We ran HSE06 on Cd on Si's site in α-quartz SiO2 [P3221] (net spin 1 μB at charge +1 and 0 μB at charge 0) (remark: it has rearranged away from the named sites; the same atoms are lower as another defect) and found that its ΔQ in the one-dimensional configuration coordinate diagram (+1/0) is 4.78 amu^½ Å and its maximum displacement of any atom between the q = +1 and q = 0 geometries is 0.39 Å.
When a Ga atom (bonded to 5 O; 2.67 Å from the defect) at interstitial H (charge -1; as H on metal; nearest metals Zn at 1.7 Å, Zn at 1.9 Å, Zn at 2.1 Å, Ga at 2.7 Å and Zn at 2.7 Å) in low-density a-InGaZnO₄ (ρ = 5.53 g/cm³) is calculated with HSE06 on r2SCAN geometries (remark: such values missed their lab check; a learned potential made the glass; usually not the lowest form at this charge), the ⁷¹Ga C_Q is -8.0 MHz.
We ran r2SCAN on r2SCAN+rVV10 geometries on an F atom (bonded to B; one of 2 alike) of intact adsorbed BF3 on Mo(110)-(2×1) with 0.5 ML of O in threefold hollow sites (adsorbed at an areal density of 0.89/nm²) and found that its Bader charge on F in the ground state is -0.83 e, its net Bader charge of the core-ionized fluorine atom, core-hole charge included is -0.01 e and its number of electrons gained by the adsorbate on core-hole formation from Bader analysis, which overestimates the charge transfer is 0.19.
When an ordered monolayer of the thiol C18H38S (R-SH → RS* + H*, R = octadecyl, H* on a surface anion) on pristine m-HfO₂(001) (coverage 2.53 molecules nm⁻², 2 per surface cell) is calculated with r2SCAN+rVV10 on rev-vdW-DF2 geometries (remark: not checked against measurements; includes a rearrangement of the surface), the energy change per molecule on reaction of the gas with the uncoated surface (negative if energy is released) is -3.26 eV.